Computed values

Within r²SCAN-D4//ωB97X-D3(BJ), the gas-phase dissociative ionization e⁻ + B(OiPr)2 → B(OiPr)⁺ + OiPr + 2 e⁻ (remark: not checked against measurements) is found to have a thermodynamic energy threshold E_thr at 0 K of 12.08 eV.

the electron-induced dipolar dissociation of gaseous RuOBr2 into O⁻ and RuBr2⁺ was studied in CCSD(T)//ωB97X-D3(BJ) (remark: not checked against measurements; some of this molecule's thresholds have a large triples correction; a ground state's spin is unsure; spin-contaminated), where its thermodynamic energy threshold E_thr at 0 K equals 12.40 eV.

the gas-phase dissociative ionization e⁻ + MoCp(allyl)(CO)2 → Mo(allyl)(CO)2⁺ + Cp + 2 e⁻ was studied in r²SCAN-D4//ωB97X-D3(BJ) (remark: not checked against measurements), where its thermodynamic energy threshold E_thr at 0 K equals 11.41 eV.

the dissociative (e,2e) reaction of gas-phase GeFCl3 leading to neutral GeCl3 and the F⁺ ion was studied in ωB97M-V//ωB97X-D3(BJ) (remark: not checked against measurements), where its thermodynamic energy threshold E_thr at 0 K equals 22.49 eV.

Within PBE0-D3(BJ)//ωB97X-D3(BJ), the dissociative attachment process e + SO2Cl2 → Cl⁻ + SO2Cl in the gas phase (remark: not checked against measurements) is found to have a thermodynamic energy threshold E_thr at 0 K of -0.97 eV.

Within PBE0-D3(BJ)//ωB97X-D3(BJ), the gas-phase dissociative ionization e⁻ + CrF4 → CrF3 + F⁺ + 2 e⁻ (remark: not checked against measurements) is found to have a thermodynamic energy threshold E_thr at 0 K of 21.10 eV.

the gas-phase dissociative electron attachment e⁻ + TiCpMe2 → TiCpMe + CH3⁻ was studied in B2GP-PLYP-D3(BJ)//ωB97X-D3(BJ) (remark: not checked against measurements), where its thermodynamic energy threshold E_thr at 0 K equals 2.52 eV.

the gas-phase dissociative electron attachment e⁻ + SiCl3(NEt2) → SiCl3 + NEt2⁻ was studied in B2GP-PLYP-D3(BJ)//ωB97X-D3(BJ) (remark: not checked against measurements), where its thermodynamic energy threshold E_thr at 0 K equals 3.51 eV.